DFT results

With DFT-r2SCAN, we obtain for HfZrO4 (P21/m) a ΔE_f of -3.84 eV per atom. With DD-r2SCANH, we obtain for SrMg2As2O8 (R-3) a calculated lowest direct bandgap of 7.547 eV. With DFT-HSE06, we obtain for hexagonal Sc4C2SSe (P-6m2) a ΔE_f of -1.46 eV per atom. Calculations on monoclinic Sc4PAsBiSb (P2/m) with vdW-DF-cx yield a ΔE_f of -1.19 eV per atom. Calculations on chalcopyrite zinc silicon arsenide (at 0.5 GPa) with DFT-PBEsol (remark: without LO-TO splitting) yield a highest optical phonon frequency at Γ of 392 cm-1. With PET-OMat-S (machine-learned potential), we obtain for monoclinic Ga2S3 (Cc) (-1.5% uniaxial strain along [010]) a lowest q = 0 optical phonon frequency ν_opt (minus sign if imaginary) of 15.22 cm-1. With HSE12s, we obtain for tetragonal Nb8Te3S (I4mm) a DOS near E_F (about ±0.4 eV) of 0.525 states/eV per atom. With DFT-r2SCAN, we obtain for tetragonal NiRhCa2Ge2 (P-4m2) a DOS near E_F (about ±0.2 eV) of 0.865 states/eV per atom, an unscreened plasma energy averaged over polarisation directions of 3.795 eV, an ω_p (basal plane) of 4.104 eV, a c-axis Drude plasma frequency of 3.085 eV, a directionally averaged resistivity–mean free path product of 12.72 10⁻¹⁶ Ω m² and a ρλ perpendicular to the c-axis of 10.52 10⁻¹⁶ Ω m². With DFT-HSE06, we obtain for rhombohedral ZnAuNiY (R3m) (biaxially strained by +2.25% in the (0001) plane) a calculated electronic band gap of 0.00 eV. Calculations on tetragonal TiGeO4 (I-4m2) with DFT-r2SCAN yield a lowest q = 0 optical phonon frequency ν_opt (minus sign if imaginary) of 195.4 cm-1, a direction-averaged optical dielectric constant of 4.857, an orientationally averaged refractive index in the long-wavelength limit of 2.204 and a birefringence (n_e − n_o) of 0.024. With TM, we obtain for SrLa3Al8 (P3m1) a DOS near E_F (about ±0.4 eV) of 0.603 states/eV per atom. With vdW-DF2, we obtain for tetragonal AgW2Ta2 (I4/mmm) (remark: doubtful: it relaxed to a cell whose proportions differ from the given one's by over 8%) a ΔE_f of 0.24 eV per atom. Calculations on cubic GaAu2Mn (Fm-3m) (-1.2% strain applied along the [110] axis) with DFT-HSE06 (remark: doubtful: the k-mesh, or the interpolation on it, may be too coarse) yield an E_strained − E_unstrained of 0.009 meV/atom and a longitudinal stress in uniaxial tension (+) or compression (−) of -0.246 GPa. Calculations on FeCo2AlC (P4/mmm) (+2% biaxial strain in the (100) plane) with WC yield a net magnetic moment μ of 0.22 μB/atom. Calculations on Sc3MgAg2 (P4/mmm) with MS0 yield a DOS near E_F (about ±0.2 eV) of 0.757 states/eV per atom. With DFT-HSE06, we obtain for Cs2CdSe2 (Ibam) a volume per atom of 39.4 Å³ per atom.